Simulation summary

1. BaSrMn2Sn2Sb2 (Amm2, orthorhombic): LDA density of states within about 0.4 eV of the Fermi energy 0.775 states/eV per atom, spin polarisation in the vicinity of the Fermi level -32.33 %, maximum atom-resolved spin moment 3.523 μ_B
2. K3Ga3S3Te2Se (P31m): mTASK density of states within about 0.4 eV of the Fermi energy 0.748 states/eV per atom